First-principles data

crystal  space group  system  theory  remark  surface energy per unit area [J/m2]
Pb4SnS5(110) surface  C2/m  slab thickness = 7.8 Å  PET-OMAD-S (machine-learned potential)  -  0.44
RuCoCu2Al5(010) surface  Imm2  slab thickness = 18.5 Å  MS-PBEl  doubtful: it includes the strain energy of another functional's geometry  1.31
Au3Ag2In2(100) surface  C2/m  slab thickness = 17.7 Å  r2SCAN  doubtful: it includes the strain energy of another functional's geometry  0.66
La3Ru2Cu4(110) surface  C2/m  slab thickness = 7.8 Å  HSE06  doubtful: it includes the strain energy of another functional's geometry  0.92
NbCrP  P-62m  (10-10) surface, 11.0 Å film  MACE-MPA-0 (machine-learned potential)  -  2.11
PbBrI(010) surface  Pnma  slab thickness = 11.2 Å  PBEsol+D3(BJ)  doubtful: it includes the strain energy of another functional's geometry  0.52
Ba2PN3  Cmcm  (110) surface, 10.9 Å film  vdW-DF-cx  doubtful: it includes the strain energy of another functional's geometry  0.89
Ta2Nb9(001) surface  C2/m  slab thickness = 18.6 Å  HSE06  doubtful: it includes the strain energy of another functional's geometry  2.70
MnCo2(010) surface  Cmcm  slab thickness = 19.0 Å  r2SCAN  doubtful: it includes the strain energy of another functional's geometry  1.73
MgAuIn  F-43m  (110) surface, 9.1 Å film  LDA  doubtful: it includes the strain energy of another functional's geometry  1.04
LaAuCu2(11-20) surface  R3m  slab thickness = 8.6 Å  MACE-MPA-0 (machine-learned potential)  -  0.91
CaAu2Zn5(010) surface  Immm  slab thickness = 11.1 Å  r2SCAN  -  0.99